Q: What does r2SCAN give for the (0001) surface of Pd7Sc2Nb12Mo8Se8S32 [R3m]?
A: The surface energy γ is 0.04 J m⁻².

Task: estimate the r2SCAN+U result for monoclinic Ni₅OF₈ [C2/m, monoclinic].
Answer: mean atomic volume 11.2 Å³ per atom

Q: What does HSE06 give for rhombohedral Ba₄AgTa₃O₁₂ [R3̄, rhombohedral]?
A: The calculated Eg (with SOC) is 3.44 eV.

Q: What does r2SCAN give for orthorhombic Ta₂NbVC₄ [Pmmn, orthorhombic]?
A: The bulk modulus B is 314 GPa.

Q: What does r2SCAN give for the (001) surface plane of tetragonal YWSi [P4/nmm, tetragonal]?
A: The work function Φ is 2.88 eV.

Q: What does r2SCAN+rVV10 give for the (010) surface plane of triclinic Al₁₉VTe₁₀S₂₀ [P1, triclinic]?
A: The surface energy γ is 0.63 J m⁻².

Task: estimate the r2SCAN+rVV10 result for the (2-11) surface of LiBaAl3N4 [P-1].
Answer: surface energy γ 1.33 J m⁻²

Q: What does r2SCAN+rVV10 give for orthorhombic La₄GaN₅ [Cmc2₁, orthorhombic]?
A: The E_f is -1.36 eV per atom.

Q: What does r2SCAN give for orthorhombic MnFe₄Hg [Cmcm, orthorhombic]?
A: The density ρ is 9.45 g/cm³, the decomposition energy (negative if stable) is 64 meV per atom, the cohesive energy Ec is 3.66 eV per atom and the DOS(EF) is 0.62 per eV per atom.

Task: estimate the r2SCANh result for monoclinic Tl₄Sr₈PdNb₁₀WO₄₀ [Pm, monoclinic].
Answer: mean atomic volume 14.5 Å³ per atom

Task: estimate the r2SCAN result for CaLa2Pt3As3 [R-3c].
Answer: E_f -1.37 eV per atom

Task: estimate the r2SCAN result for orthorhombic Bi₂MgS₄ [Pnma, orthorhombic].
Answer: mean atomic volume 26.7 Å³ per atom

Q: What does HSE06, as a correction to r2SCAN+rVV10 give for the (100) surface plane of triclinic NiSnF₈ [P1̄, triclinic]?
A: The IP_HSE06 is 12.16 eV and the EA (HSE06) is 8.76 eV.

Q: What does PBEsol give for monoclinic Sc₃CO₂ [C2/m, monoclinic]?
A: The magnetic moment per atom is 0.00 μB/atom.

Task: estimate the r2SCAN+U result for triclinic Ba₂Sr₂Ni₇GaV₈O₃₂ [P1, triclinic].
Answer: maximum magnetic moment on an individual atom 1.68 μB and magnetization 0.00 T

Q: What does r2SCAN+rVV10 give for tetragonal SrBi₂O₄ [I4/mmm, tetragonal]?
A: The magnetic moment per atom is 0.00 μB/atom.

Task: estimate the r2SCAN result for a dilute O solute in Sc3C2 [C2/m].
Answer: solution energy of O on the C site -7.14 eV, heat of solution of oxygen on the carbon sublattice at the solubility limit -0.29 eV and relaxation volume of O on the C site -3.6 Å3

Q: What does HSE06 give for monoclinic CuZn₂AlS₄ [Pc, monoclinic]?
A: The calculated smallest direct gap is 3.05 eV, the density ρ is 3.75 g/cm³ and the decomposition energy (negative if stable) is 6 meV per atom.

Task: estimate the r2SCAN result for tetragonal Mn₂TiN₃ [I4/mmm, tetragonal].
Answer: bulk modulus B 207 GPa

Q: What does evGW0 give for tetragonal Li₂MgGeSe₄ [I4̄, tetragonal]?
A: The calculated Eg is 4.02 eV.

Q: What does the study of a defect (r2SCAN, against HSE06's band edges, with one trapped carrier's self-interaction removed) give for substitutional N on the O site in monoclinic KCuU₂V₂O₁₂ [Pc, monoclinic]?
A: The defect formation enthalpy at mid-gap EF under the growth conditions most favourable to the defect is 3.26 eV.

Task: estimate the r2SCAN+rVV10 result for rhombohedral Ti₂Nb₄Cd₄Al₂C₃ [R3̄m, rhombohedral].
Answer: bulk modulus B 132 GPa

Task: estimate the HSE06 result for tetragonal Ba₄HfTi₃O₁₂ [I4mm, tetragonal].
Answer: mean atomic volume 13.2 Å³ per atom

Q: What does r2SCAN give for monoclinic CuP₁₅ [P2₁/c, monoclinic]?
A: The mean atomic volume is 23.4 Å³ per atom.